DFT results

OH-terminated amorphous HfO₂ (6.7 OH nm⁻²), reaction Hf(NMe2)4 → HfC8H24N4(H)* (in which the surface's O-H bond parts, with what it took from the surface in brackets; Hf(NMe2)4 = tetrakis(dimethylamido)hafnium) at a full inhibitor layer of acetylacetone (enol) (bound by Hacac + OH* → C5H7O2* + H2O; 3.3 per nm²), lateral cell area: 1.19 nm² | r²SCAN+rVV10 (remark: one patch of a glass that a learned potential made) | TS bond length of the reacting N–H pair 1.48 Å | TS bond length of the reacting O–H pair 1.12 Å
low-density amorphous InGaZnO₄ (4.75 g/cm³), H atom (of a hydroxyl; nearest O at 0.977 and 1.75 Å; its O has Zn at 1.91 Å (which has 4 O), In at 2.26 Å (4 O)) at interstitial H (charge -1; as a hydroxyl; nearest metals Zn at 2.3 Å, Ga at 2.3 Å, In at 2.6 Å, In at 2.8 Å and In at 2.8 Å) | LAK on r²SCAN geometries (remark: such values missed their lab check, which had only other elements; a learned potential made the glass; it may ionize in a larger cell; metals trap two of the electrons, and in HSE06 such forms are almost never as stable as charge +1; includes a lasting rearrangement of the glass) | ²H quadrupolar coupling constant (C_Q) 0.246 MHz | ηQ 0.03
EtSH adsorbed on chlorinated rutile TiO2(110), with 2.6 terminal Cl and 2.6 bridging Cl per nm², coverage 0.87 per nm², intact | r²SCAN+rVV10 | net atoms-in-molecules (Bader) charge on the adsorbate 0.14 e | change in vacuum level on adsorption -0.52 eV
CaPd₂As₂ (I4/mmm), structure optimized with r2SCAN | HSE06 + Boltzmann transport with a constant mean free path (remark: the same calculation in r2SCAN missed its lab check) | 295 K Hall concentration (unsigned, from the mean Hall coefficient) 14.2 ×10²² cm⁻³ | μH(295 K) per nm of mean free path 0.303 cm2/V·s
ZnF₂ (110) surface, ligand transfer F* + AlCl(CH3)2 → CH3* + AlFCl(CH3), which hands CH3 to a top Zn atom (originally bonded to 5 F), lateral cell area of 1.65 nm² | r²SCAN+rVV10 (remark: not checked against measurements) | initial-state adsorption energy E_ads (negative values indicate binding) -2.24 eV | reaction energy ΔE = E(separated products) − E(separated reactants) 0.32 eV | reaction energy before product desorption, relative to the separated reactants -2.21 eV | desorption energy of the volatile product 2.52 eV | energy of reaction from isolated reactants to desorbed products, with the surface in its most stable structure found 0.18 eV
oxidation of SiH(SiH₃)₂-SiH₃ (a cluster analogue of silicon) at its Si-Si linkage by H₂O₂ plus HF in aqueous media, +3 explicit H2O, [preassociated etchant] = 1 M, stepwise oxidation | ωB97M-V/C-PCM//B3LYP-D4 (remark: this method missed its lab check) | effective activation Gibbs energy at 25 °C (maximum rise above the lowest preceding minimum, reactants included) 135.1 kJ mol⁻¹ | log10(k_Eyring/s⁻¹) per bond at 25 °C with 1 mol/L pre-associated etchant -10.9
cubic BAs, vacancy on As's site, charge state +1, free-carrier scattering neglected, defect concentration 1 × 10²⁰ cm⁻³, T = 300 K, RTA | PBEsol (partly with r²SCAN force constants) + T-matrix and Boltzmann transport (remark: the same calculation in r2SCAN missed its lab check on dopants that give free carriers; from a small supercell, whose images affect the defect strongly; a lower structure may have been missed; this charge state may not be the stable one) | frequency at which the cumulative κL reaches 50% of its total 1.6 THz | cutoff phonon mean free path for 50% accumulation of κ_lat 810 nm
methylated amorphous SiO2 (a model of SiOCH), with 2.8 Si-CH3 and 1.4 OH per nm², reaction O-[C4H12NSi]* + Ru(EtCp)2 → O-Ru(EtCp)* + [C4H12NSi]EtCp (Ru(EtCp)2 = bis(ethylcyclopentadienyl)ruthenium) at a full inhibitor layer of bis(dimethylamino)dimethylsilane (bound by SiMe2(NMe2)2 + H* → SiC4H12N* + C2H7N; 0.7 per nm²), 1.45 nm² cell, gas at 10 Pa | transition-state theory on HSE06-D3(BJ)//r²SCAN+rVV10 (remark: not checked against measurements; a higher saddle may lie on the way; from a constrained structure, not a true saddle; one patch of a glass that a learned potential made; the slab may have a lower form; with estimated vibrations) | log10 of the surface reaction rate constant relative to the adsorbed state, k in s⁻¹, T = 250 °C -26.6
isolated Mg⁰–Sb⁰ atom pair, lowest electronic state found, relative to the separated-atom limit | scalar-relativistic ωB97M-V (remark: not checked against measurements; the basis may hold a barely bound electron too tightly) | pair potential V(r) at r = 0.4 Å 2202.5 eV
amorphous InZnO_x (In/Zn = 1/3), Zn atom (bonded to 5 O; 2.28 Å from the defect) at interstitial H (charge +1; as a hydroxyl; nearest metals Zn at 2.2 Å, Zn at 2.3 Å, In at 2.7 Å, In at 2.8 Å and Zn at 2.9 Å) | r2SCAN (remark: not checked against measurements; a learned potential made the glass; without the cell's charged background, about 0.2 eV higher per unit of positive charge; with the core hole its sign may differ) | initial-state ΔBE(Zn 1s) vs. the Zn mean in the defect-free film 0.05 eV | initial-state zinc 1s core-electron binding energy minus that of the same atom without the defect 0.18 eV
TiI adsorbed on an aluminum-terminated γ-TiAl(110) slab | rev-vdW-DF2 (remark: this method missed its lab check) | ΔEf (vs. Ti(s), HI(g), H₂(g)) -1.72 eV
LuZn₂ (Imma), relaxed using the r2SCAN functional, a the shortest axis and c the longest | LAK + Boltzmann transport with a constant mean free path (remark: the same calculation in r2SCAN missed its lab check) | 295 K Hall concentration (unsigned, from the mean Hall coefficient) 5.35 ×10²² cm⁻³ | μH(295 K) per nm of mean free path 0.827 cm2/V·s